Computed values

| formula | system | theory | remark | theoretical intrinsic coercivity from the steepest slope of the polarization-reversal path, forward [MV/cm] | homogeneous-switching coercive field from the path's steepest slope, backward [MV/cm] |
|---|---|---|---|---|---|
| polar orthorhombic (Pca21) Hf0.5Zr0.5O2 with Ca on 6.25% of the cation sites and W on 6.25% of the cation sites | stress-free, one quasi-random Hf14Zr14Ca2W2O64 cell, uniform polarization reversal with oxygen crossing the cation planes, through Pbcm | r²SCAN+rVV10 | this method missed its lab check; real films switch at far lower fields | 16.5 | 15.9 |